Calculated properties

PET-MAD-S 1.6 (machine-learned potential) gives CsK3GaI5 (P1) an energy of mixing from K4GaI5 and Cs4GaI5 in the I4 structure of 11.89 meV/atom.

PET-OMat-S (machine-learned potential) predicts that Zr3Ru6Sn2Ge (Immm) has a formation energy of -0.6 eV per atom.

DFT-HSE06 predicts that the calcium platinum gold phosphide Ca₂PtAuP₂ (No. 187) (+3% biaxial strain in the (001) plane) has a volume of 21 Å³ per atom.

DFT-HSE06 predicts that Mg₄Au₄AlGa₃ intermetallic (No. 215) has a theoretical band gap of 0.0 eV.

PBEsol+SOC predicts that NiCu (Pm-3m) (on the lattice of PdCu) has a magnetic moment of 0.1 μB per atom.

DFT-r2SCAN predicts that SrPt2ZnMg (I-4m2) has a resistivity from phonons at 300 K (in the basal plane) of 14.02 μΩ cm, a resistivity from phonons at 300 K (along c) of 7.753 μΩ cm, an electron-phonon coupling constant λ of 0.230 and an electrons' mean free path at 300 K of 15.39 nm.

vdW-DF gives the barium silver copper silicide BaAgCuSi (No. 160) a volume of 25 Å³ per atom.

DFT-r2SCAN predicts that WC-type NbN (P-6m2) (-2% uniaxial strain along [11-20]) (remark: without LO-TO splitting) has a highest zone-center phonon of 542 cm⁻¹.

DFT-HSE06 predicts that Zr4LiCu (Cmmm) (remark: without LO-TO splitting) has a highest zone-center phonon of 414 cm⁻¹.

r2SCAN+D3(BJ)-ATM predicts that the potassium sodium zinc hydride KNa₂ZnH₅ (No. 71) (-1.5% biaxial strain in the (001) plane, other dimensions held) has an energy relative to the unstrained cell of 1.533 meV/atom and a mean in-plane stress, positive in tension of -1.349 GPa.

DFT-r2SCAN gives V₃Cr intermetallic (No. 123) a lowest optical phonon at the zone centre (negative if imaginary) of 142.0 cm⁻¹.

PET-OMAD-S (machine-learned potential) predicts that BeCd₃S₂Te₂ (No. 42) has a formation energy of -0.5 eV per atom.

RPA@r2SCAN predicts that the cesium niobium oxide CsNbO₃ (No. 160) has a formation energy of -2.5 eV per atom.

DFT-PBEsol predicts that NbRuMo4 (Cmmm) has a lowest optical phonon at the zone centre (negative if imaginary) of 127.6 cm⁻¹, an electron-phonon coupling constant λ of 0.813 and an electrons' mean free path at 300 K of 3.780 nm.

DFT-PBEsol predicts that LiGaC (F-43m) has an electron effective mass of 0.30 electron masses.

PET-OMat-S+D3(BJ) (machine-learned potential) gives SbSeCl (P63mc) a volume of 28 Å³ per atom.